Relaxed structures from a DFT study of Nb on Sc's site in ScAl7N8 (Cm)

They can include metastable forms and reference structures, such as a clean host or a free molecule. Learned potentials proposed many of the starting structures, and made any amorphous part.

A periodic cell (Al28N32NbSc3, charge +2), relaxed in r2SCAN with forces of up to 0.11 eV/Å left:
64
Lattice="-5.0116 6.3218 5.4805 5.0116 6.3218 -5.4805 -5.0257 6.3218 -5.484" pbc="T T T"
Al 0.036 11.057 -8.181
N -0.631 9.499 -7.437
Al -2.513 9.488 -7.332
Al -2.456 12.643 -7.304
N -0.533 12.643 -7.306
Nb -5.024 6.324 -5.481
Al 0.035 6.321 -5.459
N 1.995 6.321 -5.465
Al -4.969 9.515 -5.486
N -3.033 9.48 -5.47
Sc -0.018 9.492 -5.489
N 2.066 9.474 -5.479
N -2.968 12.643 -5.485
Al -4.969 15.771 -5.487
N -3.033 15.807 -5.47
N -0.596 7.804 -4.507
N -5.578 7.922 -4.544
Al -2.46 7.927 -4.517
Al 2.5 7.917 -4.537
N -5.604 10.946 -4.491
Al -2.474 11.088 -4.538
N -0.589 11.165 -4.477
Al -2.474 14.199 -4.538
N -5.604 14.34 -4.491
N -5.578 17.366 -4.545
N -3.082 4.729 -2.729
Al 0.028 4.768 -2.737
N 1.943 4.755 -2.734
Al -4.975 7.908 -2.7
N -3.083 7.914 -2.73
Al 0.028 7.874 -2.737
N 1.943 7.887 -2.734
Al -4.984 11.037 -2.735
Al 0.047 11.042 -2.746
N -3.07 11.055 -2.72
Al -4.985 14.25 -2.735
N -3.07 14.231 -2.719
N -5.643 9.466 -1.956
N -0.62 6.321 -1.933
Al -7.525 9.477 -1.852
Al -7.445 12.644 -1.878
Al -2.44 3.159 -1.824
N -0.522 3.162 -1.825
Al -2.501 6.322 -1.838
Al -2.44 9.484 -1.824
N -0.522 9.481 -1.826
N -5.545 12.643 -1.819
Al -2.558 12.643 -1.841
N -0.592 12.643 -1.842
Al -4.974 6.322 0.033
N -3.021 6.321 0.017
Sc -0.016 6.321 0.01
Sc -5.031 9.473 -0.009
N -2.947 9.491 0.002
N -8.076 12.643 -0.005
Al -2.461 4.723 0.941
Al -2.462 7.92 0.941
Al -2.512 11.047 0.944
N -5.6 7.8 1.005
Al -7.471 11.038 0.964
N -5.607 11.161 0.974
Al -4.964 7.923 2.736
N -3.073 4.755 2.762
N -3.073 7.888 2.762

A periodic cell (Al28N32NbSc3, atomic moments summing to 1.5 μB), relaxed in r2SCAN with forces of up to 0.23 eV/Å left:
64
Lattice="-5.0116 6.3218 5.4805 5.0116 6.3218 -5.4805 -5.0257 6.3218 -5.484" pbc="T T T"
Al 0.048 11.033 -8.195
N -0.633 9.479 -7.416
Al -2.513 9.481 -7.326
Al -2.439 12.643 -7.313
N -0.52 12.644 -7.318
N -3.027 6.322 -5.475
Al 0.049 6.322 -5.452
N 2.043 6.321 -5.467
Nb 4.789 6.32 -5.48
Al -4.961 9.505 -5.461
N -3.023 9.489 -5.47
Sc -0.021 9.473 -5.481
N 2.056 9.485 -5.484
Sc -5.014 12.643 -5.488
N -2.941 12.643 -5.485
Al -4.961 15.782 -5.461
N -3.023 15.798 -5.47
N -0.597 7.796 -4.497
Al -2.498 7.872 -4.546
Al 2.553 7.944 -4.521
N -5.595 8.061 -4.462
N -5.604 10.98 -4.5
Al -2.46 11.077 -4.539
N -0.58 11.155 -4.501
Al -2.46 14.21 -4.539
N -5.603 14.307 -4.5
N -5.594 17.225 -4.461
Al 0.054 11.068 -2.75
N -3.066 4.725 -2.717
Al 0.024 4.762 -2.737
N 1.934 4.755 -2.721
Al -4.963 7.932 -2.716
N -3.066 7.919 -2.717
Al 0.024 7.88 -2.737
N 1.934 7.888 -2.721
Al -4.998 11.047 -2.737
N -3.087 11.048 -2.731
Al -4.997 14.24 -2.736
N -3.087 14.239 -2.731
N -0.629 12.644 -2.011
N -0.623 6.321 -1.935
N -5.645 9.486 -1.936
Al -2.517 12.643 -1.874
Al -2.434 3.154 -1.825
N -0.515 3.157 -1.823
Al -2.503 6.322 -1.84
Al -7.524 9.484 -1.845
Al -2.434 9.489 -1.824
N -0.515 9.485 -1.823
Al -7.484 12.643 -1.802
N -5.544 12.643 -1.811
Al -4.979 6.321 0.021
N -3.031 6.322 0.013
Sc -5.032 9.492 0
N -2.955 9.479 -0.004
Al -2.459 4.73 0.938
Al -2.458 7.913 0.938
Al -7.509 11.093 0.934
N -5.591 7.81 0.98
Al -2.457 11.021 0.959
N -5.608 11.168 0.984
Al -4.957 7.897 2.73
N -3.061 4.754 2.751
N -3.061 7.889 2.751

A periodic cell (Al28N32NbSc3, charge -2), relaxed in r2SCAN with forces of up to 0.15 eV/Å left:
64
Lattice="-5.0116 6.3218 5.4805 5.0116 6.3218 -5.4805 -5.0257 6.3218 -5.484" pbc="T T T"
Al 0.081 11.02 -8.185
N -0.609 9.465 -7.393
Al -2.395 12.643 -7.387
Al -2.489 9.494 -7.339
N -0.478 12.643 -7.303
N -3.095 6.321 -5.465
Al -0.008 6.322 -5.465
Nb 4.538 6.321 -5.464
Sc 0.019 9.429 -5.46
Al -4.929 9.515 -5.461
N -2.997 9.51 -5.486
N 2.093 9.459 -5.464
Sc -4.959 12.643 -5.5
N -2.886 12.643 -5.515
Al -4.928 15.771 -5.461
N -2.996 15.776 -5.487
Al -2.421 11.08 -4.551
Al -2.421 14.206 -4.551
N -0.656 7.791 -4.482
Al 2.653 7.837 -4.542
Al -2.555 7.866 -4.543
N -5.581 11.005 -4.507
N -0.543 11.14 -4.509
N -5.581 14.281 -4.506
N -5.499 8.142 -4.421
N -5.495 17.143 -4.42
Al 0.029 4.764 -2.751
Al 0.029 7.879 -2.751
N -3.081 11.047 -2.756
N -3.081 14.24 -2.756
N -3.039 4.716 -2.678
N 1.935 4.747 -2.733
Al -4.931 7.944 -2.706
N -3.039 7.927 -2.678
N 1.934 7.896 -2.733
Al -4.99 11.056 -2.734
Al 0.068 11.075 -2.74
Al -4.99 14.23 -2.734
N -0.631 12.644 -2.061
N -0.607 6.321 -1.931
Al -7.5 9.471 -1.858
N -5.621 9.499 -1.913
Al -2.502 12.643 -1.856
Al -2.411 3.126 -1.8
N -0.496 3.159 -1.826
Al -2.484 6.322 -1.825
Al -2.411 9.518 -1.8
N -0.496 9.483 -1.825
Al -7.526 12.643 -1.782
N -5.599 12.643 -1.832
N -3.153 12.646 -0.068
Al -4.954 6.321 0.029
N -3.01 6.322 0.029
Sc -4.992 9.535 0.02
N -2.918 9.506 0.017
Al -2.435 4.712 0.94
Al -2.435 7.931 0.94
Al -7.567 11.098 0.938
Al -2.356 11.129 0.937
N -5.554 7.825 0.972
N -5.668 11.173 0.998
N -3.049 4.743 2.75
Al -4.943 7.89 2.741
N -3.049 7.9 2.75

A periodic cell (Al28N32NbSc3, charge -2, atomic moments summing to 1.3 μB), relaxed in r2SCAN with forces of up to 0.51 eV/Å left:
64
Lattice="-5.0116 6.3218 5.4805 5.0116 6.3218 -5.4805 -5.0257 6.3218 -5.484" pbc="T T T"
Al -0.011 11.089 -8.243
N -0.631 9.496 -7.43
Al -2.511 9.501 -7.323
Al -2.454 12.647 -7.276
Al -2.516 15.792 -7.319
N -0.534 12.645 -7.239
Al -0.164 6.321 -5.456
N 1.799 6.323 -5.455
N -2.979 9.548 -5.459
Sc -0.049 9.512 -5.469
N 2.016 9.466 -5.478
Sc -5.043 12.638 -5.46
N -2.965 12.649 -5.452
N -2.999 15.754 -5.454
Al -4.968 9.302 -5.45
Al -4.983 15.962 -5.449
N -5.738 7.902 -4.457
Al -2.478 7.945 -4.528
Al 2.472 7.857 -4.533
N -5.59 10.902 -4.528
Al -2.455 11.109 -4.505
Al -2.456 14.189 -4.503
N -5.589 14.376 -4.528
N -5.712 17.392 -4.469
N -0.587 7.863 -4.445
N -0.573 11.182 -4.434
Al -5.025 7.881 -2.762
Al -4.983 11.015 -2.766
Al -4.98 14.271 -2.766
N -3.094 4.722 -2.706
Al 0.021 4.745 -2.692
N 1.912 4.772 -2.687
N -3.095 7.929 -2.698
Al 0.013 7.897 -2.694
N 1.902 7.879 -2.681
N -3.088 11.047 -2.713
N -3.086 14.244 -2.711
Al 0.023 11.111 -2.645
N -0.644 6.321 -1.918
N -5.647 9.473 -1.94
Al -7.409 12.643 -1.929
N -5.517 12.645 -1.926
N -0.704 12.643 -1.867
Al -2.452 3.152 -1.801
N -0.543 3.161 -1.802
Al -2.522 6.324 -1.84
Al -2.45 9.497 -1.804
N -0.542 9.487 -1.804
Al -2.56 12.645 -1.767
Nb -9.486 12.666 -0.071
N -3.003 6.323 0.031
Sc -5.039 9.453 0.011
N -2.977 9.505 0.004
N -7.511 12.625 -0.043
Al -4.96 6.325 0.078
Al -2.447 4.682 0.928
Al -2.444 7.959 0.928
Al -2.521 11.117 0.945
N -5.584 7.793 1.048
Al -7.463 11.011 0.962
N -5.584 11.097 1.037
N -3.06 4.734 2.73
N -3.054 7.913 2.728
Al -4.984 7.857 2.844

A periodic cell (Al28N32NbSc3, charge -4), relaxed in r2SCAN with forces of up to 0.25 eV/Å left:
64
Lattice="-5.0116 6.3218 5.4805 5.0116 6.3218 -5.4805 -5.0257 6.3218 -5.484" pbc="T T T"
Al 0.144 11.048 -8.155
N -0.613 9.489 -7.467
Al -2.485 9.547 -7.397
Al -2.41 12.643 -7.426
Al -2.486 15.74 -7.396
N -0.481 12.643 -7.269
N -2.919 9.624 -5.558
N -2.92 15.664 -5.556
Sc -0.077 9.417 -5.473
Al -4.842 9.502 -5.495
N -2.896 12.645 -5.52
Al -4.843 15.783 -5.497
Al -0.584 6.322 -5.437
Nb 4.604 6.319 -5.404
N 2.014 9.425 -5.428
Sc -4.967 12.644 -5.448
Al 2.411 7.629 -4.708
Al -2.751 7.928 -4.515
N -4.748 8 -4.488
N -5.586 10.924 -4.546
Al -2.399 11.119 -4.533
N -0.525 11.155 -4.497
Al -2.4 14.169 -4.531
N -5.587 14.363 -4.547
N -4.748 17.285 -4.489
N -0.818 7.907 -4.388
N 1.897 4.769 -2.781
N 1.897 7.875 -2.78
Al -4.97 11.055 -2.768
Al -4.971 14.231 -2.768
Al -0.01 4.748 -2.74
Al -4.868 7.916 -2.674
Al -0.01 7.895 -2.74
N -3.06 11.066 -2.738
Al 0.072 11.073 -2.733
N -3.06 14.221 -2.736
N -2.991 4.712 -2.515
N -2.991 7.93 -2.518
N -5.626 9.476 -1.986
N -5.668 12.643 -2.04
N -0.508 12.643 -2.002
N -0.562 6.322 -1.88
Al -7.532 12.643 -1.919
N -0.487 3.133 -1.796
Al -2.433 6.322 -1.752
N -0.488 9.51 -1.797
Al -2.399 3.082 -1.735
Al -2.401 9.561 -1.736
Al -2.491 12.642 -1.592
N -7.676 12.644 -0.081
Sc -5.09 9.548 0.008
N -3.752 12.643 -0.038
Al -4.916 6.322 0.052
N -2.972 6.321 0.09
N -2.999 9.539 0.051
Al -2.601 11.334 0.771
Al -2.447 4.656 0.935
Al -2.448 7.987 0.935
N -5.537 7.81 0.983
Al -7.763 11.038 0.967
N -5.829 11.059 1.092
N -3.058 4.696 2.725
Al -4.94 7.892 2.747
N -3.058 7.947 2.725

A periodic cell (Al28N32NbSc3, charge -3, atomic moments summing to 0.5 μB), relaxed in r2SCAN with forces of up to 0.34 eV/Å left:
64
Lattice="-5.0116 6.3218 5.4805 5.0116 6.3218 -5.4805 -5.0257 6.3218 -5.484" pbc="T T T"
Al 0.159 11.048 -8.152
N -0.61 9.494 -7.465
Al -2.482 9.536 -7.393
Al -2.424 12.643 -7.379
Al -2.482 15.75 -7.393
N -0.489 12.643 -7.284
N -2.91 9.614 -5.552
N -2.91 15.673 -5.552
Al -0.563 6.321 -5.46
Sc -0.081 9.422 -5.469
Al -4.832 9.499 -5.489
N -2.912 12.643 -5.503
Al -4.832 15.788 -5.489
Nb 4.617 6.321 -5.415
N 2.024 9.417 -5.434
Sc -4.986 12.643 -5.438
Al 2.363 7.648 -4.69
Al -2.738 7.916 -4.518
N -4.75 7.988 -4.485
N -5.591 10.912 -4.545
Al -2.404 11.111 -4.537
N -0.53 11.164 -4.486
Al -2.404 14.175 -4.537
N -5.591 14.374 -4.544
N -4.75 17.299 -4.485
N -0.79 7.893 -4.396
N 1.913 4.775 -2.777
N 1.913 7.868 -2.777
Al -4.977 11.042 -2.774
Al -4.977 14.245 -2.774
Al -0.005 4.748 -2.736
Al -4.852 7.916 -2.671
Al -0.005 7.895 -2.736
N -3.062 11.055 -2.739
Al 0.06 11.073 -2.723
N -3.062 14.232 -2.739
N -2.977 4.719 -2.527
N -2.977 7.924 -2.527
N -5.621 9.471 -1.985
N -5.642 12.643 -2.041
N -0.584 12.643 -1.957
N -0.552 6.321 -1.878
Al -7.504 12.643 -1.913
N -0.485 3.13 -1.789
Al -2.423 6.321 -1.756
N -0.484 9.513 -1.789
Al -2.399 3.107 -1.745
Al -2.398 9.536 -1.745
Al -2.576 12.643 -1.679
N -7.673 12.643 -0.086
N -3.708 12.643 -0.086
Al -4.921 6.321 0.044
Sc -5.093 9.543 0.011
N -2.988 9.547 0.046
N -2.976 6.322 0.084
Al -2.649 11.317 0.79
Al -2.451 4.659 0.935
Al -2.451 7.984 0.935
N -5.541 7.8 0.995
Al -7.749 11.049 0.962
N -5.801 11.072 1.084
N -3.069 4.711 2.729
N -3.069 7.932 2.729
Al -4.951 7.892 2.758

A periodic cell (Al28N32NbSc3, charge -1, atomic moments summing to 0.7 μB), relaxed in r2SCAN with forces of up to 0.18 eV/Å left:
64
Lattice="-5.0116 6.3218 5.4805 5.0116 6.3218 -5.4805 -5.0257 6.3218 -5.484" pbc="T T T"
Al 0.063 11.03 -8.183
N -0.626 9.473 -7.403
Al -2.505 9.49 -7.333
Al -2.431 12.643 -7.329
N -0.513 12.644 -7.305
N -3.085 6.321 -5.48
N 1.961 6.322 -5.475
Sc -0.013 9.449 -5.47
Al -4.948 9.495 -5.452
N -3.014 9.496 -5.476
N 2.066 9.477 -5.481
Sc -4.997 12.643 -5.488
N -2.924 12.643 -5.491
Al -4.948 15.792 -5.451
N -3.014 15.791 -5.476
Al 0.023 6.322 -5.449
Al -2.535 7.86 -4.551
Al 2.606 7.917 -4.551
N -0.632 7.792 -4.483
N -5.598 10.987 -4.502
Al -2.45 11.076 -4.54
N -0.57 11.144 -4.508
Al -2.45 14.211 -4.539
N -5.598 14.3 -4.502
N -5.558 8.092 -4.423
N -5.561 17.193 -4.419
Al 0.064 11.065 -2.752
N -3.054 4.724 -2.699
Al 0.025 4.764 -2.739
N 1.936 4.757 -2.736
Al -4.948 7.936 -2.705
N -3.053 7.92 -2.699
Al 0.025 7.879 -2.739
N 1.937 7.885 -2.736
Al -5 11.049 -2.734
N -3.092 11.047 -2.738
Al -5 14.238 -2.734
N -3.092 14.239 -2.738
N -0.633 12.646 -2.068
N -0.615 6.322 -1.928
Al -7.516 9.475 -1.853
N -5.638 9.491 -1.924
Al -2.514 12.641 -1.862
Al -2.423 3.142 -1.816
N -0.506 3.156 -1.822
Al -2.493 6.322 -1.832
Al -2.422 9.501 -1.816
N -0.504 9.488 -1.822
Al -7.509 12.643 -1.789
N -5.568 12.644 -1.814
Nb -0.409 12.637 -0.051
Al -4.974 6.322 0.027
N -3.026 6.321 0.02
Sc -5.024 9.517 0.009
N -2.946 9.486 0
Al -2.451 4.722 0.935
Al -2.451 7.92 0.936
Al -2.409 11.046 0.928
Al -7.546 11.105 0.929
N -5.581 7.821 0.972
N -5.643 11.173 0.997
N -3.053 4.746 2.745
Al -4.947 7.903 2.727
N -3.053 7.897 2.746

A periodic cell (Al28N32NbSc3, charge +1, atomic moments summing to 0.8 μB), relaxed in r2SCAN:
64
Lattice="-5.0116 6.3218 5.4805 5.0116 6.3218 -5.4805 -5.0257 6.3218 -5.484" pbc="T T T"
Al 0.037 11.041 -8.197
N -0.632 9.489 -7.432
Al -2.513 9.482 -7.329
Al -2.447 12.643 -7.312
N -0.527 12.643 -7.323
N -3.048 6.322 -5.46
Al 0.045 6.321 -5.458
N 2.024 6.321 -5.463
Al -4.96 9.528 -5.487
N -3.021 9.485 -5.47
Sc -0.021 9.488 -5.486
N 2.061 9.483 -5.479
N -2.952 12.643 -5.49
Al -4.959 15.76 -5.487
N -3.021 15.802 -5.469
Nb 4.916 6.323 -5.427
N -0.59 7.802 -4.507
Al -2.47 7.894 -4.526
Al 2.523 7.932 -4.53
N -5.579 8.011 -4.531
N -5.605 10.969 -4.496
Al -2.465 11.084 -4.537
N -0.584 11.163 -4.484
Al -2.465 14.203 -4.537
N -5.605 14.318 -4.497
N -5.58 17.276 -4.533
N -3.08 4.725 -2.724
Al 0.027 4.765 -2.742
N 1.942 4.753 -2.73
Al -4.974 7.924 -2.715
N -3.079 7.918 -2.724
Al 0.027 7.878 -2.742
N 1.942 7.889 -2.73
Al -4.993 11.046 -2.736
N -3.082 11.049 -2.726
Al 0.045 11.071 -2.736
Al -4.993 14.24 -2.737
N -3.082 14.237 -2.725
N -5.644 9.476 -1.951
N -0.623 6.321 -1.94
Al -2.536 12.643 -1.857
N -0.626 12.642 -1.9
Al -2.438 3.158 -1.825
N -0.518 3.163 -1.831
Al -2.505 6.321 -1.842
Al -7.524 9.483 -1.849
Al -2.438 9.484 -1.825
N -0.519 9.48 -1.832
Al -7.473 12.644 -1.821
N -5.548 12.643 -1.814
Al -4.978 6.321 0.026
N -3.029 6.321 0.013
Sc 0 6.322 -0.003
Sc -5.034 9.477 -0.005
N -2.952 9.481 0.001
Al -2.462 4.731 0.945
Al -2.462 7.912 0.945
Al -2.488 11.032 0.95
N -5.596 7.801 0.997
Al -7.483 11.072 0.955
N -5.602 11.163 0.974
Al -4.966 7.892 2.745
N -3.069 4.758 2.763
N -3.07 7.885 2.763

A periodic cell (Al28N32NbSc3, charge -1, atomic moments summing to 2 μB), relaxed in r2SCAN with forces of up to 0.27 eV/Å left:
64
Lattice="-5.0116 6.3218 5.4805 5.0116 6.3218 -5.4805 -5.0257 6.3218 -5.484" pbc="T T T"
Al -0.007 11.06 -8.158
N -0.657 9.494 -7.366
Al -2.538 9.497 -7.298
Al -2.458 12.655 -7.288
N -0.543 12.662 -7.262
Al -0.018 6.338 -5.455
N 1.937 6.332 -5.46
N -2.847 6.375 -5.464
N 2.065 9.489 -5.48
N -2.965 12.656 -5.463
N -3.004 15.798 -5.466
Al -4.981 15.934 -5.49
Al -5.002 9.472 -5.445
N -3.047 9.505 -5.443
Sc -0.008 9.508 -5.435
N -0.589 7.828 -4.481
Al -2.475 7.922 -4.515
Al 2.567 7.907 -4.54
N -5.604 7.982 -4.502
N -5.606 10.99 -4.512
Al -2.468 11.097 -4.512
Al -2.483 14.222 -4.525
N -5.616 14.381 -4.508
N -0.584 11.174 -4.434
N -5.71 17.279 -4.37
Al -5.007 7.917 -2.751
N -3.107 4.744 -2.718
Al -0.001 4.773 -2.716
N 1.896 4.77 -2.685
N -3.105 7.928 -2.714
Al 0.016 7.881 -2.728
N 1.93 7.89 -2.719
Al -5.009 11.058 -2.747
N -3.106 11.062 -2.714
Al -5.025 14.281 -2.742
N -3.125 14.269 -2.726
Al 0.04 11.112 -2.609
N -5.657 9.491 -1.959
N -0.721 12.731 -2.001
N -0.65 6.329 -1.925
Al -7.535 9.495 -1.85
Al -2.461 3.173 -1.824
N -0.546 3.183 -1.817
Al -2.53 6.34 -1.839
N -0.569 9.442 -1.844
Al -2.464 9.492 -1.815
Al -7.479 12.645 -1.821
N -5.553 12.661 -1.842
Al -2.571 12.673 -1.838
Nb 0.071 12.455 -0.103
N -3.035 6.342 0.024
Sc -0.018 6.365 0.011
Sc -5.066 9.5 -0.014
N -2.994 9.506 0.006
Al -4.991 6.333 0.067
Al -2.459 4.738 0.936
Al -2.471 7.953 0.947
Al -7.51 11.094 0.933
N -5.612 7.833 0.987
Al -2.529 11.068 0.974
N -5.614 11.166 1.002
N -3.05 4.758 2.731
Al -5.003 7.931 2.741
N -3.092 7.907 2.765

A periodic cell (Al28N32NbSc3, charge -1, atomic moments summing to 1 μB), relaxed in r2SCAN with forces of up to 0.17 eV/Å left:
64
Lattice="-5.0116 6.3218 5.4805 5.0116 6.3218 -5.4805 -5.0257 6.3218 -5.484" pbc="T T T"
Al -0.012 11.061 -8.166
N -0.656 9.491 -7.37
Al -2.537 9.497 -7.299
Al -2.463 12.655 -7.283
N -0.546 12.661 -7.263
Al -0.02 6.337 -5.454
N 1.931 6.334 -5.457
N -2.847 6.367 -5.482
N 2.062 9.495 -5.481
N -2.97 12.651 -5.458
N -2.994 15.79 -5.465
Al -4.974 15.955 -5.498
Al -5.011 9.476 -5.439
N -3.055 9.504 -5.446
Sc -0.011 9.505 -5.439
N -0.592 7.827 -4.482
Al -2.477 7.917 -4.527
Al 2.556 7.912 -4.537
N -5.622 7.995 -4.483
N -5.609 10.995 -4.51
Al -2.47 11.092 -4.51
Al -2.476 14.215 -4.524
N -5.608 14.384 -4.509
N -0.585 11.172 -4.441
N -5.712 17.294 -4.375
N -3.109 4.744 -2.729
Al 0.001 4.773 -2.714
N 1.896 4.77 -2.682
Al -5.014 7.917 -2.746
N -3.11 7.919 -2.721
Al 0.009 7.88 -2.728
N 1.922 7.889 -2.716
Al -5.007 11.057 -2.748
N -3.106 11.063 -2.712
Al -5.014 14.284 -2.746
N -3.113 14.267 -2.723
Al 0.03 11.096 -2.621
N -5.653 9.495 -1.951
N -0.7 12.712 -1.979
N -0.655 6.327 -1.926
N -0.579 9.439 -1.852
Al -2.46 3.177 -1.825
N -0.546 3.177 -1.816
Al -2.534 6.335 -1.84
Al -7.533 9.493 -1.849
Al -2.471 9.485 -1.822
Al -7.461 12.648 -1.832
N -5.545 12.663 -1.847
Al -2.563 12.67 -1.833
Nb 0.071 12.511 -0.079
N -3.035 6.343 0.024
Sc -0.022 6.37 0.01
Sc -5.063 9.496 -0.005
N -2.99 9.504 0.003
Al -4.992 6.331 0.061
Al -2.462 4.739 0.94
Al -2.461 7.956 0.946
Al -7.506 11.09 0.92
N -5.605 7.824 0.998
Al -2.525 11.07 0.975
N -5.61 11.164 1.003
N -3.058 4.761 2.738
Al -4.998 7.92 2.749
N -3.087 7.906 2.764

A periodic cell (Al28N32NbSc3, charge -2, atomic moments summing to 1.2 μB), relaxed in r2SCAN:
64
Lattice="-5.0116 6.3218 5.4805 5.0116 6.3218 -5.4805 -5.0257 6.3218 -5.484" pbc="T T T"
Al 0.079 11.087 -8.214
N -0.59 9.507 -7.385
Al -2.484 9.511 -7.312
Al -2.429 12.636 -7.285
N -0.512 12.651 -7.227
Al -0.06 6.342 -5.469
N -2.826 6.427 -5.545
N 1.886 6.351 -5.478
Al -4.953 9.465 -5.453
N 2.099 9.483 -5.457
N -2.931 12.62 -5.453
Sc -5.003 12.696 -5.469
N -2.772 15.661 -5.522
Al -4.806 15.942 -5.465
N -3 9.514 -5.449
Sc 0.03 9.506 -5.445
Nb -4.994 18.602 -5.283
Al 2.594 7.887 -4.56
N -0.568 7.843 -4.477
Al -2.454 7.911 -4.54
N -5.566 7.98 -4.541
N -5.56 10.99 -4.517
Al -2.419 11.078 -4.506
Al -2.388 14.146 -4.504
N -5.545 14.416 -4.513
N -0.535 11.162 -4.418
N -5.951 17.257 -4.329
Al -4.935 7.861 -2.793
Al -4.943 11.048 -2.753
Al -0.029 4.763 -2.714
N 1.861 4.768 -2.657
N -3.038 7.917 -2.718
Al 0.05 7.889 -2.729
N 1.968 7.865 -2.744
N -3.038 11.062 -2.707
N -3.05 14.238 -2.713
Al -4.96 14.28 -2.74
N -3.009 4.707 -2.644
Al 0.082 11.093 -2.602
N -5.579 9.465 -2.022
N -0.607 6.344 -1.915
Al -7.447 9.45 -1.897
Al -7.429 12.669 -1.85
N -5.516 12.655 -1.877
N -0.595 12.678 -1.86
Al -2.4 3.147 -1.797
N -0.5 3.156 -1.804
Al -2.48 6.328 -1.831
N -0.516 9.448 -1.812
Al -2.437 9.481 -1.791
Al -2.479 12.655 -1.8
N -2.969 6.345 0.04
Sc -5.195 9.459 -0.009
N -3.078 9.485 -0.013
Al -4.923 6.318 0.085
Al -2.414 4.733 0.946
Al -2.431 7.994 0.934
Al -7.656 11.093 0.882
Al -2.717 11.068 0.963
N -5.629 11.174 0.997
N -5.533 7.764 1.067
N -3.024 7.925 2.747
N -3.014 4.749 2.751
Al -4.931 7.878 2.815

A periodic cell (Al28N32NbSc3, charge -2, atomic moments summing to 1.2 μB), relaxed in r2SCAN with forces of up to 0.15 eV/Å left:
64
Lattice="-5.0116 6.3218 5.4805 5.0116 6.3218 -5.4805 -5.0257 6.3218 -5.484" pbc="T T T"
Al 0.044 11.049 -8.206
N -0.64 9.482 -7.429
Al -2.519 9.488 -7.325
N -0.51 12.64 -7.258
Al -2.424 12.656 -7.315
Nb 4.667 6.454 -5.582
N -3.04 6.327 -5.468
Al 0.022 6.323 -5.461
Al -4.976 9.382 -5.499
Sc -0.014 9.443 -5.497
N -3.012 9.495 -5.467
N 2.052 9.494 -5.475
Sc -4.999 12.62 -5.48
N -2.924 12.645 -5.478
N -3.025 15.794 -5.463
Al -4.965 15.806 -5.446
Al 2.634 7.922 -4.588
N -0.621 7.794 -4.483
Al -2.53 7.867 -4.544
N -5.588 10.956 -4.506
Al -2.456 11.069 -4.527
N -0.573 11.114 -4.519
Al -2.443 14.212 -4.526
N -5.602 14.298 -4.512
N -5.567 17.245 -4.457
N -5.57 8.117 -4.289
Al 0.03 4.812 -2.754
Al 0.072 11.014 -2.768
N -3.073 4.725 -2.694
N 1.946 4.774 -2.724
N -3.048 7.918 -2.681
Al 0.036 7.883 -2.74
N 1.943 7.887 -2.735
Al -5 11.032 -2.732
N -3.097 11.047 -2.723
Al -5.01 14.241 -2.745
N -3.112 14.248 -2.747
Al -4.942 7.936 -2.629
N -0.661 12.533 -2.118
N -0.52 3.267 -1.871
N -0.617 6.345 -1.922
Al -2.502 12.678 -1.852
Al -2.408 3.129 -1.802
Al -2.495 6.315 -1.824
Al -7.503 9.468 -1.836
N -5.625 9.504 -1.849
Al -2.424 9.499 -1.81
N -0.508 9.466 -1.819
N -5.568 12.645 -1.826
Al -7.511 12.652 -1.783
N -3.022 6.316 0.033
N -2.93 9.484 0.012
N -3.054 12.601 0.015
Al -4.977 6.318 0.074
Sc -5.008 9.509 0.077
Al -2.437 4.711 0.948
Al -7.548 11.108 0.943
N -5.576 7.818 1.033
Al -2.455 7.913 0.951
Al -2.406 11.053 0.951
N -5.648 11.194 0.991
N -3.043 4.735 2.758
N -3.057 7.897 2.751
Al -4.979 7.879 2.88

A periodic cell (Al28N32NbSc3, charge -2), relaxed in r2SCAN with forces of up to 0.11 eV/Å left:
64
Lattice="-5.0116 6.3218 5.4805 5.0116 6.3218 -5.4805 -5.0257 6.3218 -5.484" pbc="T T T"
N -0.891 11.191 -9.676
Al 0.017 11.07 -8.102
Al -2.504 9.503 -7.29
N -0.613 9.488 -7.34
Al -2.429 12.633 -7.282
N -0.505 12.674 -7.192
N -2.72 15.614 -5.557
Al -4.781 15.98 -5.581
N 1.87 6.345 -5.484
N -2.813 6.396 -5.524
N 2.091 9.493 -5.476
N -2.943 12.61 -5.453
Sc -5.019 12.726 -5.476
Al -4.977 9.472 -5.449
N -3.014 9.507 -5.437
Sc 0.024 9.499 -5.397
Nb -4.845 18.568 -5.367
Al 2.609 7.872 -4.583
N -0.585 7.802 -4.501
Al -2.46 7.914 -4.533
N -5.576 7.985 -4.545
N -5.561 11.012 -4.525
Al -2.418 11.077 -4.496
Al -2.38 14.128 -4.508
N -5.542 14.481 -4.524
N -0.535 11.162 -4.38
Al 0.05 7.834 -2.765
N 1.973 7.847 -2.765
Al -4.969 7.89 -2.791
Al -4.939 11.061 -2.765
Al -4.965 14.298 -2.75
N -3.086 4.733 -2.704
Al -0.019 4.748 -2.72
N -3.075 7.903 -2.728
N -3.039 11.064 -2.701
N -3.061 14.245 -2.723
N 1.859 4.755 -2.647
Al 0.068 11.068 -2.494
N -5.569 9.487 -2.024
N -0.625 6.311 -1.927
Al -7.434 9.439 -1.923
N -0.548 9.35 -1.889
Al -7.421 12.655 -1.866
N -5.521 12.663 -1.888
Al -2.428 3.163 -1.819
N -0.527 3.171 -1.808
Al -2.498 6.329 -1.842
Al -2.44 9.466 -1.804
Al -2.492 12.662 -1.793
N -0.62 12.702 -1.829
N -2.962 6.357 0.039
Sc -5.166 9.44 -0.015
N -3.032 9.518 0.001
Al -5.065 12.64 -0.003
Al -4.916 6.311 0.122
Al -7.599 11.005 0.844
Al -2.417 4.738 0.941
Al -2.422 8.011 0.941
N -5.63 11.145 0.988
Al -2.655 11.101 0.981
N -5.524 7.761 1.087
N -3.01 4.743 2.743
Al -4.948 7.888 2.833
N -3.032 7.919 2.761
